According to rev-vdW-DF2, the reaction CoCp(CO)* → Co(CO)* + (Cp)* on Si-terminated CoSi2(111) (remark: this method puts whole depositions too far uphill) has a reaction energy with each species adsorbed separately of -0.32 eV.

At the optB88-vdW//r2SCAN+rVV10 level, the reaction Ru(EtCp)2 → C14H17Ru* + H* (by C-H scission; Ru(EtCp)2 = bis(ethylcyclopentadienyl)ruthenium) at a full inhibitor layer of HCOOH (bound by HCOOH → CHO2* + ½ H2; 6.7 per nm²) on clean Cu(111) surface (slab cell with a surface area of 1.48 nm²) (remark: not checked against measurements; the inhibitors move aside, over an unknown barrier) shows a final-state energy with products adsorbed, relative to reactants at infinite separation of 0.85 eV.

According to r2SCAN+rVV10, the reaction APTES → C9H22NO3Si* + H* (by N-H scission, with the H going to the surface's N; APTES = (3-aminopropyl)triethoxysilane) on bare (100) face of TiN (slab cell with a surface area of 1.16 nm²) (remark: not checked against measurements; the product is barely a minimum) has a final-state energy with products adsorbed, relative to reactants at infinite separation of -1.52 eV.

According to rev-vdW-DF2//r2SCAN+rVV10, the reaction Hf(MeCp)2Me(OMe) → C14H19HfO* + H* (by C-H scission; Hf(MeCp)2Me(OMe) = methoxo(methyl)bis(methylcyclopentadienyl)hafnium) on clean W(110) surface (slab cell with a surface area of 1.13 nm²) (remark: not checked against measurements) has a final-state energy with products adsorbed, relative to reactants at infinite separation of -3.34 eV.

According to HSE06-D3(BJ)//r2SCAN+rVV10, the etch step (*Ge)(*Si)SiF2 → the surface without it + SiF2(g) (SiF2 leaving; once the site has reacted with 1 F2; Ge in place of one of the site's Si neighbours) on F-terminated Si(100)-(2×1), one F per dimer atom (A = 1.18 nm² per surface cell) (remark: not checked against measurements) has a reaction energy excluding product desorption of 2.69 eV.

According to rev-vdW-DF2, the reaction Ru(Me-amd)2(CO)2* + O* → Ru(Me-amd)(CO)2* + CH3NC(CH3)(O)NCH3* on Ru(0001) (Me-amd: N,N'-dimethylacetamidinate) (remark: this method puts whole depositions too far uphill) has a reaction energy with each species adsorbed separately of -0.51 eV.

According to rev-vdW-DF2, CHCHO* → C<sub>2</sub>H<sub>2</sub>* + O* on Rh(111) (remark: not checked against measurements) has a reaction energy with each species adsorbed separately of -0.29 eV.

According to r2SCAN+rVV10//rev-vdW-DF2, SiF<sub>2</sub>I_ads → SiF<sub>2</sub>_ads + I_ads on silicon-terminated tetragonal WSi<sub>2</sub>(112) (remark: not checked against measurements) has a reaction energy with each species adsorbed separately of -0.48 eV.

According to optB88-vdW//rev-vdW-DF2, the cyclo[CH(CH<sub>2</sub>CH<sub>3</sub>)CH<sub>2</sub>CH<sub>2</sub>CH<sub>2</sub>CH<sub>2</sub>](a) → cyclo[C(CH<sub>2</sub>CH<sub>3</sub>)CH<sub>2</sub>CH<sub>2</sub>CH<sub>2</sub>CH<sub>2</sub>](a) + H(a) step on a NiSi<sub>2</sub>(111) slab with Si termination (remark: not checked against measurements) has a reaction energy with each species adsorbed separately of -0.22 eV.

At the rev-vdW-DF2 level, the reaction Hf(N(CH3)2)N* → HfN* + N(CH3)2* on Hf/N-terminated HfN(100) (remark: this method puts whole depositions too far uphill; the program warned about an electronic state) shows a reaction energy with each species adsorbed separately of 0.63 eV.

At the rev-vdW-DF2//r2SCAN+rVV10 level, the reaction O-SiMe3* + O → O-SiMe2(CH2)* + OH (hydrogen abstraction by a radical; following O-H* + SiMe3(NMe2) → O-SiMe3* + HNMe2; the grafted Si is bonded to one O of the surface) on α-cristobalite SiO<sub>2</sub>(101) with 4.9 single Si-OH groups per nm² (lateral cell area of 1.63 nm²) (remark: not checked against measurements; its electronic state is in doubt) shows a pre-desorption reaction energy, from separated reactants to adsorbed products of -0.32 eV and an energy required to desorb the gaseous product of 0.18 eV.

At the optB88-vdW//rev-vdW-DF2 level, SiF<sub>2</sub>CH<sub>3</sub>* → SiFCH<sub>3</sub>* + F* on Mo(110) (remark: not checked against measurements) shows a reaction energy with each species adsorbed separately of 0.26 eV.